Fm-3m NaBr(100) on Ia-3 Y2O3(110) by r2SCAN+rVV10 with HSE06 band edges -> valence offset (film less substrate) -0.252 eV, conduction offset (film less substrate) -0.592 eV
tetragonal SnO2(101)/orthorhombic MgTi2O5(001) by r2SCAN+rVV10 with HSE06 band edges -> valence offset (film less substrate) 0.154 eV, conduction offset (film less substrate) -1.44 eV
tetragonal AuI(001)/2H-AgAlO2(10-10) by r2SCAN+rVV10 with HSE06 band edges -> valence offset (film less substrate) 1.21 eV, conduction offset (film less substrate) 0.435 eV
cubic LiCl(100)/columbite MgNb2O6(110) by r2SCAN+rVV10 with HSE06 band edges -> valence offset (film less substrate) 0.626 eV, conduction offset (film less substrate) 3.34 eV
hexagonal CdS(10-10)/orthorhombic InS(010) by r2SCAN+rVV10 with HSE06 band edges -> valence offset (film less substrate) -0.419 eV, conduction offset (film less substrate) -0.116 eV
rock-salt KI(100)/cubic Cs2PtCl6(100) by r2SCAN+rVV10 with HSE06 band edges -> valence offset (film less substrate) 0.742 eV, conduction offset (film less substrate) 2.30 eV
rhombohedral CdCl2(0001)/cubic PbTe(100) by r2SCAN+rVV10 with HSE06 band edges -> valence offset (film less substrate) -4.15 eV, conduction offset (film less substrate) 0.326 eV
P4/nmm PbClF(001) on F-43m CdTe(100) by r2SCAN+rVV10 with HSE06 band edges -> valence offset (film less substrate) -2.94 eV, conduction offset (film less substrate) 0.0590 eV
F-43m ZnSe(110) on R-3m SrCN2(01-12) by r2SCAN+rVV10 with HSE06 band edges -> valence offset (film less substrate) 1.53 eV, conduction offset (film less substrate) -0.540 eV
cubic CsCl(110)/tetragonal Sm2O2Te(103) by r2SCAN+rVV10 with HSE06 band edges (remark: 4f levels left out) -> valence offset (film less substrate) -3.32 eV, conduction offset (film less substrate) 1.24 eV
rock-salt NaH(100)/tetragonal BaO2(001) by r2SCAN+rVV10 with HSE06 band edges -> valence offset (film less substrate) 0.621 eV, conduction offset (film less substrate) 1.66 eV
cubic NaCl(100)/β-SiB3(110) by r2SCAN+rVV10 with HSE06 band edges -> valence offset (film less substrate) -4.03 eV, conduction offset (film less substrate) 0.471 eV
hexagonal BN(0001)/Ruddlesden-Popper Ba2ZrS4(101) by r2SCAN+rVV10 with HSE06 band edges -> valence offset (film less substrate) -1.27 eV, conduction offset (film less substrate) 2.88 eV
hexagonal WS2(0001)/orthorhombic CaSc2O4(100) by r2SCAN+rVV10 with HSE06 band edges -> valence offset (film less substrate) 0.352 eV, conduction offset (film less substrate) -3.34 eV
cubic NaCl(100)/hexagonal BaAgSb(11-20) by r2SCAN+rVV10 with HSE06 band edges -> valence offset (film less substrate) -4.93 eV, conduction offset (film less substrate) 1.40 eV
Fm-3m MgS(100) on Pbca HfO2(010) by r2SCAN+rVV10 with HSE06 band edges -> valence offset (film less substrate) 1.45 eV, conduction offset (film less substrate) -0.720 eV